K2UCl6 [P-1] by r2SCAN+U -> fully spin-polarised energy range at the top of the valence band 1.49 eV, opposite-spin conduction band edge above the CBM 0.92 eV
tetragonal CrAu₁₂Zn₃ [No. 123] by r²SCAN -> ρλ figure of merit along the worst transport axis 12.5 ×10⁻¹⁶ Ω m², degree of spin polarization of the current 6 %
trigonal SrInMoF₆ [No. 163] by r2SCAN+U -> absolute value of eQV_zz/h at the indium nucleus 23.8 MHz, highest zero-field quadrupole resonance frequency of the In nuclei 3.97 MHz, electric field gradient V_zz at Mo 2.39 ×10²¹ V/m², quadrupole asymmetry parameter for molybdenum 0.00, absolute value of eQV_zz/h at the molybdenum nucleus 1.27 MHz, highest zero-field quadrupole resonance frequency of the Mo nuclei 0.381 MHz
trigonal GdFePoO₆ [No. 163] by r2SCAN+U shifted to the HSE06 gap -> calculated absorption onset energy minus bandgap 0.61 eV, threshold energy for direct absorption of 10 per micrometer 3.61 eV, direct absorption coefficient at 589 nm 0.00 per μm, ideal PCE at 0.5 μm absorber thickness (direct transitions only) 2.8 %
rhombohedral Y₄RuPd₂ [No. 166] by r²SCAN -> D(E_F) 0.51 per eV per atom
half-Heusler GdPtBi by r2SCAN+rVV10 -> bulk elastic modulus 99 GPa
trigonal Ba₂YMn₂F₁₁ [No. 145] by HSE -> calculated bandgap energy 5.27 eV
monoclinic Pd₈Sb₂P [No. 12] by r²SCAN -> 4d orbital population per Pd atom (occupied states) 9.3, barycentre of the filled part of the Pd 4d band referenced to the Fermi energy -3.19 eV, 5s orbital population per Sb atom (occupied states) 1.5, barycentre of the filled part of the Sb 5s band referenced to the Fermi energy -10.47 eV, 5p orbital population per Sb atom (occupied states) 3.3, barycentre of the filled part of the Sb 5p band referenced to the Fermi energy -4.61 eV
monoclinic Ba₂₀Ru₁₁IrO₄₈ [No. 6] by HSE -> calculated direct band gap 1.54 eV
K2Eu(CO3)2 [R-3m] by r2SCAN shifted to the HSE06 gap -> RI (long-wavelength limit) 1.62, electronic dielectric constant 2.64, n(589 nm) 1.66, birefringence Δn at long wavelengths 0.139, birefringence (λ = 589 nm) 0.157, threshold energy for direct absorption of 1 per micrometer 2.92 eV
Ca3Np2PuN6 [C2/m] by r²SCAN -> plasma frequency 1.46 eV, √⟨v_F²⟩ 2.07 ×10⁵ m/s, ρ_0λ product 53.3 ×10⁻¹⁶ Ω m², minimum plasma frequency 0.69 eV, maximum plasma frequency 1.95 eV, figure of merit ρλ along the optimal transport axis 29.8 ×10⁻¹⁶ Ω m²
monoclinic KMnSn₃O₈ [No. 8] by HSE -> calculated bandgap energy 1.53 eV
rhombohedral Li₄CaAs₂ [No. 166] by r2SCAN shifted to the HSE06 gap -> RI (long-wavelength limit) 2.72, electronic dielectric constant 7.37, n(589 nm) 3.12, birefringence Δn at long wavelengths 0.127, birefringence (λ = 589 nm) 0.266, threshold energy for direct absorption of 1 per micrometer 2.65 eV
Mg4Pt2AlGe [P-6m2] by r²SCAN -> absorptive part of the interband relative permittivity at 3 eV 12, absorptive part of the interband relative permittivity at 5 eV 7.5
tetragonal TaNi₂Zn [No. 123] by r²SCAN -> ⟨V_Bader⟩(Ta) 14.0 Å^3, ⟨V_Bader⟩(Ni) 12.9 Å^3, ⟨V_Bader⟩(Zn) 11.4 Å^3
tetragonal RbK₂Ni₂F₇ [No. 139] by r2SCAN+U -> formation energy -2.72 eV atom⁻¹